Computed values

compound & symmetry & case & theory & remark & result \\
\hline
K3Sb2 & C2/c, monoclinic & (110) surface, 6.4 Å thick film & vdW-DF3-opt2 & - & work function φ 2.0 eV \\
MgSc5Pt4 & P4/mmm, tetragonal & neutral vacancy on the Sc sublattice (site 2 of 3), supercell of 40 atoms & r2SCAN & doubtful: a label or description may not fit the structure that was computed & average nearest-neighbor outward relaxation at the defect site -0.199 Å \\
LaCoGe2Si & Fmm2, orthorhombic & - & r2SCAN & - & electronic density of states near the Fermi level (within about 0.4 eV) 0.353 states/eV per atom; shear modulus (VRH average) 65.42 GPa; polycrystalline Young's modulus (Hill) 163.3 GPa; VRH Poisson's ratio 0.248; polycrystalline longitudinal elastic wave velocity vl 5.333 km s⁻¹; isotropic aggregate VS 3.088 km s⁻¹ \\
V5W3 & Cmmm, orthorhombic & - & r2SCAN+SOC & - & electronic density of states near the Fermi level (within about 0.4 eV) 1.098 states/eV per atom \\